Simulation summary

| Compound | Space group | System | Theory | Remark | ε(0) | measured |
|---|---|---|---|---|---|---|
| Li3WO3H3 | R3 | - | PBEsol | - | 10.2 | - |
| Y2ScAlO6 | R-3 | ε_[0001] = -0.8%, uniaxial | PBEsol | - | 26.1 | - |
| CsZnP | P-6m2 | - | PBEsol | doubtful | 12.7 | - |
| CdZnS2 | P-4m2 | +1.6% biaxial strain in the (110) plane | PBEsol | doubtful | 9.8 | - |
| ScAlO3 | P21/m | - | GAM | - | 11.5 | - |
| ordered Mg0.5Zn0.5O | R3m | - | r2SCAN | - | 7.1 | - |
| CdGeO3 | R-3c | pressure: 20 GPa | PBEsol | - | 20.5 | - |
| K2UO4 | I4/mmm | - | PBEsol | - | 12.9 | - |
| NaRhS2 | R3m | - | PBEsol | doubtful | 15.0 | - |
| ordered Sn0.5Si0.25Ge0.25O2 | I-4m2 | - | PBEsol | - | 14.1 | - |
| Hf2N2Se | Immm | - | PBEsol | - | 26.2 | - |
| scheelite-type NaO4I | - | biaxially strained by +1% in the (001) plane | PBEsol | - | 9.4 | unstrained NaO4I (scheelite structure, I41/a): static permittivity = 6.3 (polycrystal, 298 K) |
| ZrGeO4 | Cmmm | - | PBEsol | - | 24.4 | - |
| rosiaite-type PbSb2O6 | - | pressure: 7.5 GPa | PBEsol | - | 13.2 | - |
| vacancy-ordered double perovskite Rb2PtCl6 | Fm-3m | +1% (001) biaxial strain, out-of-plane dimension fixed | PBEsol | - | 6.8 | - |
| KB2BiO6 | R-3 | - | PBEsol | - | 8.7 | - |
| Y2O2Te | I4/mmm | - | PBEsol | - | 22.4 | - |
| MgZn2O3 | P3m1 | +2.4% strain along [11-20], no Poisson relaxation | r2SCAN | - | 8.2 | - |
| AuInS2 | P42/m | - | PBEsol | doubtful: it relaxed to a cell whose proportions differ from the given one's by over 8% | 6.8 | - |
| SrPb2Te3 | P-3m1 | - | PBEsol | doubtful | 45.0 | - |
| TiSiC2 | P63mc | in the HfSiC2 lattice | PBEsol | doubtful | 20.8 | - |
| InF3 | R-3c | - | PBEsol | - | 6.3 | - |
| ZrSiO4 | Cmmm | - | PBEsol | - | 29.0 | ZrSiO4 (phase not stated): static permittivity = 12.6 (at 1 MHz) |
| Ag2BiSbO4 | C2 | on the lattice of K2BiSbO4 | r2SCAN | - | 11.0 | - |
| ordered Hf0.75Zr0.25O2 | I-42m | biaxially strained by +1% in the (001) plane | PBEsol | - | 137.2 | - |
| Cs2U2O7 | C2/m | +2.25% (001) biaxial strain, out-of-plane dimension fixed | PBEsol | - | 17.4 | - |
| Y3AlO6 | R3 | pressure: 6 GPa | PBEsol | - | 15.5 | - |
| Ti2N2S | Cmc21 | ε_[001] = -1%, uniaxial | PBEsol | - | 15.2 | - |
| NaAlSe2 | P-3m1 | - | LDA | - | 12.6 | - |
| C16H22Br6F2Sb2Sn | P-1 | - | r²SCAN+D3(BJ) | - | 4.8 | - |
| low quartz (SiO2) | - | - | r2SCAN | - | 4.5 | static permittivity = 4.2 (quartz) |